Computed values

ordered Cd0.5Zn0.5Te (No. 160) was studied in PBE+D3, where its hole mass (harmonic mean over directions) equals 0.180 m_e.

Within TPSS, 3C-CSi (No. 216) (uniaxial strain ε = -2% along [001]) is found to have a hole mass (harmonic mean over directions) of 0.506 m_e. As measured, unstrained CSi (3C, F-43m) has a hole mass of 0.45 m_e.

Within DFT-LDA, ordered AlSe0.5S0.5 (No. 160) is found to have a hole mass (harmonic mean over directions) of 0.464 m_e, a shear modulus (Hill average) of 20.51 GPa, a Young's modulus (Hill average) of 51.12 GPa, an elastic constant C11 of 109.5 GPa and an elastic constant C12 of 28.14 GPa.

antifluorite Li2Se (No. 225) (+1.5% biaxial strain in (001), no Poisson relaxation) was studied in PBE+SOC, where its hole mass (harmonic mean over directions) equals 0.570 m_e.

Within PBE+D3(BJ), low quartz (O2Si) (+2% biaxial strain in (0001), no Poisson relaxation) (remark: doubtful) is found to have a hole mass (harmonic mean over directions) of 3.515 m_e.

CdMgTe3Zn (No. 156) was studied in PBEsol+D3(BJ), where its hole mass (harmonic mean over directions) equals 0.231 m_e.

Within DFT-LDA, Cu2Se2Sr (No. 139) (remark: doubtful) is found to have a hole mass (harmonic mean over directions) of 0.984 m_e.

Within TASK, B1 CsF (at 1 gigapascals) is found to have a hole mass (harmonic mean over directions) of 1.878 m_e.